DFT results

Task: estimate the r2SCAN+D3(BJ) result for As2Te2S in C2/m.
Answer: calculated density 5.554 g/cm3, ⟨dNN⟩ 2.604 Å, lattice parameter a 13.79 Å, lattice constant b 3.855 Å, unit-cell edge length c 9.890 Å and angle β between the conventional lattice vectors a and c 95.94 °

Task: estimate the DFT (r2SCAN) result for the (110) surface of Co3CuAl4 in P2/m (thickness t = 6.9 Å).
Answer: specific surface energy 1.98 J/m²

Q: What does r2SCAN+D3(BJ) give for Cl_{Se} (site 3 of 4) in TaMo3Se8 in Pmm2 (site fraction 1/16)?
A: The lattice parameter a is 3.337 Å, the lattice constant b is 12.72 Å, the unit-cell edge length c is 5.782 Å, the doped-site bond distance d_avg, averaged over the 3 nearest neighbours is 2.489 Å and the volume change per atom is -1.726 %.

Q: What does hybrid DFT (HSE06) give for the (101) surface of Rb4SSe in P4/mmm (thickness t = 18.0 Å)?
A: The electron affinity is 0.91 eV.

Q: What does r2SCAN+SOC give for v_{N}⁰ (next to 1 Cu) in La3CuN3 in P4/mmm (28-atom host supercell, chemical potentials taken from the elemental phases)?
A: The formation energy is 3.02 eV.

Task: estimate the DFT (r2SCAN) result for the (110) surface of ScHfIrCu in F-43m (thickness t = 9.1 Å).
Answer: WF 3.84 eV

Task: estimate the MACE-MPA-0+D3(BJ) (machine-learned potential) result for Cd2Zn3S4Se in Imm2.
Answer: mean atomic volume 22.3 Å^3/atom

Task: estimate the MACE-MPA-0 (machine-learned potential) result for the (0001) surface of Pt4B in R-3m (thickness t = 15.8 Å).
Answer: specific surface energy 1.23 J/m²

Q: What does hybrid DFT (HSE06) give for the (001) surface of Ni2PtF8 in C2/m (12.5 Å film) (remark: not the ground state)?
A: The E_vac − E_VBM is 9.06 eV.

Q: What does rSCAN give for Cl_{I} in CsH2I in Pmmn (site fraction 1/8) (remark: doubtful: it includes the strain energy of another functional's geometry)?
A: The substitution energy is -0.61 eV.

Q: What does hybrid DFT (HSE06) give for Rb2TeBr2Cl2I2 in C2/m?
A: The mh* (harmonic average over directions) is 1.263 mₑ and the formation energy referenced to the I4/m phases of Rb2TeBr4I2 and Rb2TeCl4I2 is 0.521 meV atom⁻¹.

Q: What does r2SCAN+rVV10 give for the (10-10) surface of Hf3Rh2NiGa3 in P-62m (thickness t = 18.4 Å)?
A: The mean density of states in a window of roughly ±0.2 eV centred on EF is 0.522 states/eV per atom.